At the DFT (LDA) level, the (001) surface of CaLa2Zn [Immm] (18.4 Å film) shows a workfunction of 2.70 eV. At the hybrid DFT (HSE06) level, the (11-20) surface of ScHf3C2S2 [P3m1] (8.4 Å film) shows a workfunction of 3.30 eV. According to hybrid DFT (HSE06), the (110) Ge₂NbSi₄W₂ surface [I4mm, no. 107] (6.9-Å-thick slab) has a workfunction of 4.33 eV. According to mBEEF, the (100) FeS₂Tl surface [C2/m, no. 12] (15.1-Å-thick slab) (remark: not the ground state; doubtful) has a workfunction of 4.24 eV. At the optB88-vdW level, the (010) double perovskite CoLa₂O₆Pt surface (8.7-Å-thick slab) shows a workfunction of 4.86 eV. At the hybrid DFT (HSE06) level, the (110) LaNi₃Zn₂ surface [Cmcm, no. 63] (12.2-Å-thick slab) shows a workfunction of 3.25 eV. At the DFT (r2SCAN) level, a (100) film of CaCu₄Mg₂ (~8 Å thick, indexed on the ordered crystal's axes, outermost Cu replaced by Ni) shows a workfunction of 3.90 eV. At the hybrid DFT (HSE06) level, the (100) surface of YScCr2O8 [I-4m2] (10.4 Å film) (remark: doubtful: the run may have ended in a false, metastable or unconverged electronic or spin state) shows a workfunction of 6.16 eV.